{"compound": "Cd5STe4", "space_group": "Imm2, No. 44", "system": "(100) slab, t_film = 4.5 Å", "method": "r2SCAN", "electron affinity [eV]": 3.3}
{"compound": "La6AgGa", "space_group": "C2/m", "system": "Cu substituting for Ag, 1 in 4", "method": "rev-vdW-DF2", "remark": "doubtful: it includes the strain energy of another functional's geometry", "substitutional energy [eV]": 0.3}
{"compound": "Ir2CoPt", "space_group": "R3m, No. 160", "method": "r2SCAN", "a [angstrom]": 2.703, "c [angstrom]": 26.18}
{"compound": "FePt3Cu2", "space_group": "Cmmm", "method": "HSE06", "average DOS within approximately ±0.4 eV of the Fermi level [states/eV per atom]": 0.309, "spin polarization near the Fermi level [%]": -20.80, "largest atomic spin magnetic moment [μB]": 3.731}